First-principles data

We ran r2SCAN+rVV10 on scandium bromide (space group R-3) and found that its hole eff. mass (ab plane) is 3.7 m₀ and its effective hole mass along the crystallographic c axis is 0.67 m₀.

When Ag5VS4Br2 (space group Amm2) is calculated with r²SCAN, the m*h,b is 0.33 m₀, the a-axis hole effective mass is 1.7 m₀ and the effective hole mass along the crystallographic c axis is 2.9 m₀.